When an O atom (neighbours Ga at 1.85 Å (which has 5 O), Ga at 1.89 Å (5 O), Zn at 1.92 Å (5 O); 3.03 Å from the defect) at an O vacancy holding two H (charge 0; as two H on metals; the missing O was bonded to 1 Ga and 2 Zn; nearest metals Zn at 1.5 Å, Zn at 2.7 Å, Zn at 2.8 Å, Zn at 3.5 Å and Ga at 3.5 Å) in amorphous InGaZnO4 is calculated with r2SCAN meta-GGA (remark: not checked against measurements; a learned potential made the glass; the structure isn't a minimum in HSE06; includes a lasting rearrangement of the glass; with the core hole its sign may differ), the O 1s BE shift (initial state only) vs. mean O BE of the defect-free film is -0.62 eV and the initial-state contribution to the O 1s binding energy shift, referenced to the same atom with no defect present is -0.87 eV.
When the reaction Ru(CH2CHCHCH2)* + O* → Ru(CH2CHCHCH)* + OH* on the Ru(10-15) surface is calculated with rev-vdW-DF2 (remark: this method puts whole depositions too far uphill), the ΔE_rxn (species adsorbed separately) is 0.12 eV.
We ran CCSD(T)//PBE0-D3(BJ) on the gas-phase reaction SnCl3(SMe) → SnCl3 + SMe (remark: not checked against measurements) and found that its bond dissociation enthalpy (BDE) at 298 K is 270.2 kJ mol⁻¹.
We ran ωB97M-V//ωB97X-D3(BJ) on the gas-phase dissociative ionization e⁻ + CuCp(NH3) → CuCp⁺ + NH3 + 2 e⁻ (remark: not checked against measurements) and found that its thermodynamic threshold energy at 0 K is 8.92 eV.
We ran ωB97M-V//ωB97X-D3(BJ) on the gas-phase silylation Al(CH3)3 + Si2H6 → Al(SiH3)(CH3)2 + SiH3CH3 and found that its transmission coefficient κ (Eckart tunneling, highest TS, 100 °C) is 1.1, its transmission coefficient κ (Eckart tunneling, highest TS, 200 °C) is 1, its transmission coefficient κ (Eckart tunneling, highest TS, 300 °C) is 1 and its transmission coefficient κ (Eckart tunneling, highest TS, 400 °C) is 1.
When the band of the Mo-N stretch of N bonded to Mo and Si (mixed with the twist of NH2 bonded to two Si; Si-N stretch of N bonded to Mo and Si; one mode per cell) at the reacting site before the step N-MoF5* + NH3 → N-MoF4(NH2)* + HF (earlier: MoF6 binds at N-H and loses F as HF; one surface proton had also moved) on NH2/NH-terminated β-Si3N4(0001) (6.0 NH2 nm⁻², 6.0 NH nm⁻²) (1.5 nm² cell) is calculated with rev-vdW-DF2 (remark: not checked against measurements), the infrared intensity per cell for polarization perpendicular to the surface is 210 km/mol.
We ran RPBE on the tungsten silicide WSi2 [I4/mmm] (C11b structure, under a constant hydrostatic pressure of 8 GPa, in tension along [100], other stresses relaxed, stress and strain counted from the hydrostatic state) (remark: past the first instability in r2SCAN) and found that its true stress at 13.8% elongation is 37.2 GPa, its true stress at 14.5% elongation is 37.4 GPa, its true stress at 15% elongation is 37.2 GPa, its true stress at 15.6% elongation is 36.6 GPa, its true stress at 16.2% elongation is 35.6 GPa and its true stress at 17.5% elongation is 32.3 GPa.
We ran r2SCAN-D4//ωB97X-D3(BJ) on C2F5(g) dissociating to CF3(g) and CF2(g) (parent molecule: pentafluoroethyl radical) (remark: not checked against measurements) and found that its BDE at 0 K is 2.56 eV.
When a surface Si atom (bonded to 3 Si, and to Se of the adsorbate; 0.3 Å below the adsorbate-free surface's top heavy atom) beside reacted H2Se (split into HSe (on Si) and H (on Si)) on bare Si(100) p(2×2) surface with tilted dimers (coverage 0.85 per nm²) is calculated with HSE06 ΔSCF on r2SCAN+rVV10 geometries (remark: its lab check passed, but had no case like this; other products may be lower), the Si 2p3/2 XPS binding energy referred to the vacuum level of the surface before adsorption and calibrated to a single measured peak is 104.54 eV and the ΔE_B(Si 2p3/2) relative to the substrate line is 0.25 eV.
We ran B2GP-PLYP-D3(BJ)//ωB97X-D3(BJ) on gaseous RuS2 (name: ruthenium disulfide) (remark: not checked against measurements; a ground state's spin is unsure) and found that its AIE (cation rearranges) is 8.41 eV, its electron affinity at the fixed neutral geometry is 2.14 eV, its adiabatic electron affinity (AEA) is 2.30 eV and its vertical detachment energy of the anion is 2.62 eV.
When the H–H complex (H_i–H_i) in wurtzite AlN (charge -1, spin 1/2, about C3v symmetry, nucleus: N with 4 Al at 1.84 to 1.92 Å, 2.14 Å from the atom with the most spin, mean of 3 alike) is calculated with DD-PBE0 on HSE06 geometries (remark: this charge is never the stable one), the isotropic hyperfine parameter A_iso of ¹⁴N is 19.3 MHz, the nitrogen-14 anisotropic hyperfine parameter (A∥ − a)/2 is 4.67 MHz, the ¹⁴N NQCC is -0.53 MHz and the atomic spin population (Voronoi partitioning) is 0.085 electrons.
We ran GGA-PBEsol on wurtzite ZnO with Li on 8.33% of the cation sites and Ga on 8.33% of the cation sites (stress-free, one quasi-random Zn40Li4Ga4O48 cell, uniform polarization reversal through the layered hexagonal structure) (remark: not checked against measurements) and found that its energy barrier to polarisation reversal, ΔE_b is 84.2 meV per formula unit, its end-point energy difference of the switching path (final minus initial) at fixed dopant arrangement is 0.5 meV per formula unit and its spontaneous polarization P_s (half the switched charge along c) is 85.1 μC cm⁻².
We ran r2SCAN+rVV10 on a single In adatom on monolayer MoS2 (unreacted with the surface) (remark: this method missed its lab check) and found that its energy released on adsorbing a free atom from vacuum (positive if exothermic) is 1.34 eV.
When an In atom (neighbours O at 2.07, 2.14, 2.23, 2.25 and 2.30 Å; H at 1.77 Å; nearest metal In at 3.00 Å; 1.77 Å from the defect) at interstitial H (charge -1; as H on metal; nearest metals In at 1.8 Å, In at 2.2 Å, In at 2.5 Å, In at 3.0 Å and In at 3.1 Å) in amorphous In-Ga oxide (In:Ga = 3:1) is calculated with LAK ΔSCF on r2SCAN geometries (remark: not checked against measurements; a learned potential made the glass; usually not the lowest form at this charge; without the cell's charged background, about 0.2 eV higher per unit of positive charge), the indium 3d core-level binding energy minus its mean value in the film without defects is -0.55 eV.
We ran CCSD(T)//ωB97X-D3(BJ) on the gas-phase ion-pair formation e⁻ + PdMe → Pd⁺ + CH3⁻ + e⁻ (remark: not checked against measurements) and found that its thermodynamic threshold energy at 0 K is 10.08 eV.
We ran GGA-PBEsol on interstitial Si in CoSi [P213] (remark: the same calculation in r2SCAN missed its lab check on diffusion in compounds; its lowest form is Si on Co's site plus Co interstitial) and found that its E_mig is 0.77 eV, its diffusion activation energy Q, E_f + E_m, stoichiometric composition at 300 °C is 7.18 eV, its migration barrier relative to the lowest metastable state along the path is 0.18 eV and its transition-state energy referenced to the unreconstructed defect is 0.19 eV.